Calculated properties

When a sheet of Bi4SSeTe4 in C2/m (2 layers) is calculated with PBE+D3(BJ), the E_vac − E_VBM is 5.1 eV.

We ran DFT (r2SCAN) on the (001) surface of ZrO2 in Pnma (9.7 Å film) and found that its E_vac − E_VBM is 6.4 eV.

We ran hybrid DFT (HSE06) on the tetragonal Cu2HgI4(101) surface (film thickness 5.6 Å) and found that its E_vac − E_VBM is 6.3 eV.

When the CoAs2(010) surface in P21/c, #14 (film thickness 5.8 Å) is calculated with DFT (PBEsol), the E_vac − E_VBM is 4.9 eV.

We ran DFT (PBE) on the Sr4Bi2O(100) surface in I4/mmm, #139 (film thickness 5.1 Å) and found that its E_vac − E_VBM is 3.0 eV.

We ran DFT (r2SCAN) on the ordered Hg0.5Zn0.5Te(11-20) surface in R3m, #160 (film thickness 8.9 Å) and found that its E_vac − E_VBM is 5.3 eV.

We ran rev-vdW-DF2 on a 2D slab of MoAsBr in R3m, #160 (1-layer) (remark: doubtful) and found that its E_vac − E_VBM is 6.1 eV.

When the NaBiS2(11-20) surface in R-3m, #166 (film thickness 8.1 Å) is calculated with DFT (PBEsol), the E_vac − E_VBM is 4.8 eV.

When the Ta2O5(010) surface in Cmmm, #65 (film thickness 19.5 Å) is calculated with vdW-DF, the E_vac − E_VBM is 5.6 eV.

When the wurtzite CuCl(10-10) surface (film thickness 6.4 Å) is calculated with DFT (PBE), the E_vac − E_VBM is 5.0 eV.

When the Al2NP(11-20) surface in P3m1, #156 (film thickness 3.5 Å) is calculated with hybrid DFT (HSE06), the E_vac − E_VBM is 6.3 eV.

We ran DFT (PBE) on the B2PSb(11-20) surface in P3m1, #156 (film thickness 8.7 Å) and found that its E_vac − E_VBM is 4.9 eV.

When the Mg2CdZnO4(11-20) surface in P3m1, #156 (film thickness 5.0 Å) is calculated with DFT (PBE), the E_vac − E_VBM is 5.6 eV.

When the Al3PAs2(100) surface in I-4m2, #119 (film thickness 5.9 Å) is calculated with PBE+D3, the E_vac − E_VBM is 5.4 eV.

When a sheet of GaS in R3m (1 layer) is calculated with PBE+D3(BJ), the E_vac − E_VBM is 6.3 eV. As measured, GaS (P63/mmc) has an ionisation energy of 6.5 eV.

When the TlGaSeTe(100) surface in P4/mbm, #127 (film thickness 12.7 Å) is calculated with PW91, the E_vac − E_VBM is 5.4 eV.

When the 4H-SiC(10-10) surface in P63mc, #186 (5.3-Å-thick slab passivated with hydrogen) is calculated with rev-vdW-DF2, the E_vac − E_VBM is 5.3 eV.

We ran DFT (PBEsol) on the GaBAsSb(11-20) surface in R3m, #160 (film thickness 7.7 Å) and found that its E_vac − E_VBM is 4.9 eV.

When Si substituting for N in a sheet of BN (1 in 16) is calculated with DFT-LDA (remark: doubtful), the E_vac − E_VBM is 5.6 eV.

When a sheet of In3GaSe4 in Pm (2 layers) is calculated with hybrid DFT (HSE06) (remark: doubtful), the E_vac − E_VBM is 6.1 eV.

When the AlH3(11-20) surface in R-3c, #167 (film thickness 4.5 Å) is calculated with HSE06@PBE, the E_vac − E_VBM is 7.1 eV.

We ran DFT (PBE) on a 2D slab of SnPtSe4 in C2/m, #12 (1-layer) and found that its E_vac − E_VBM is 5.5 eV.

When a 2D slab of romarchite (SnO) (2 layers thick) is calculated with r2SCAN+rVV10, the E_vac − E_VBM is 4.8 eV. In experiments on SnO (P4/nmm), the ionisation energy is 4.65 eV (film, p-type, measured in air, photoelectron spectroscopy in air).

When a 2D slab of WMoS2Te2 in Cm, #8 (3 layers thick) is calculated with HSE06@PBE, the E_vac − E_VBM is 5.1 eV.